Crystal  Symmetry  System  Functional  Remark  Result  experiment
SbAs5S3Se6  Cm, no. 8  uniaxially strained by +1.5% along [100]  rev-vdW-DF2  -  ΔE vs. the undeformed cell 1.347 meV/atom; axial stress under uniaxial loading (tensile positive) 1.282 GPa  -
Cu3W13  Amm2  -  HSE06  -  V/N 15.3 Å³/atom  -
1T-titanium disulphide  -  +2% strain along [0001], no Poisson relaxation  HSE06+D3(BJ)  -  calculated bandgap 0.59 eV  unstrained TiS2 (CdI2 type, P-3m1): band gap = 0.3 eV (single crystal)
B7N5P2  R3m, no. 160  +0.75% (11-20) biaxial strain  SevenNet-0 (machine-learned potential)  -  ΔE vs. the undeformed cell 1.404 meV/atom; mean biaxial stress (tension positive) 3.902 GPa  -
Ag2SiS3  P2_1/c, no. 14  -  PBEsol  -  m_e* 0.23 m_0  -
Ba2Hg2PBiO  Cm, no. 8  -  r2SCAN  doubtful: the cells may differ in a second way, such as a distortion that only some of them made, so their differences needn't come from the stated change  formation energy per atom -1.07 eV per atom  -
WAlSe4  Cmmm, no. 65  -  PBEsol  -  electronic DOS in a window of about ±0.2 eV centered on the Fermi energy 0.702 states/eV per atom  -
Hf3GeN  Cmcm, no. 63  +0.8% (100) biaxial strain  PET-MAD-S 1.6 (machine-learned potential)  -  ΔE vs. the undeformed cell 2.192 meV/atom; mean biaxial stress (tension positive) 2.618 GPa  -
MgCdZn2S4  I-42m, no. 121  +1.5% (001) biaxial strain  SCAN+rVV10  -  calculated bandgap 2.41 eV  -
Cu3Au-type PdCu3  -  uniaxially strained by -3% along [111]  MS2  -  calculated bandgap 0.00 eV  unstrained PdCu3 (Fm-3m): band gap = 0 eV (a metal, no gap)
MgCdHg2S4  Pmm2, no. 25  with the lattice vectors of MgCdHg2Se4  r2SCAN  -  Θ_D (elastic) 211.9 K  -
YOBr (yttrium oxide bromide)  P4/nmm, no. 129  -  TASK  -  m_e* 1.73 m_0  -
C6H5BrN2  P-1, no. 2  -  r2SCAN+D3(BJ)  doubtful  m_h* (harmonic average over directions) 4.064 m_0  -
SbCl5 (antimony(V) chloride)  P6_3/mmc, no. 194  -  r2SCAN+D4  doubtful  m_h* (harmonic average over directions) 3.945 m_0  -
CrV3P4  Pm, no. 6  +2% equibiaxial strain in (001), other strain components zero  HSEsol  -  calculated bandgap 0.00 eV  -
In2TiN3  Cmmm, no. 65  -  AM05  -  calculated bandgap 0.00 eV  -